crystal	space group	theory	remark	mixing enthalpy with respect to P4mm Ir2CuZn and P4mm Ir2CuMg [meV atom⁻¹]
Zn2MgCu3Ir6	No. 35	r2SCAN+rVV10+SOC	doubtful: it includes the strain energy of another functional's geometry	-6.631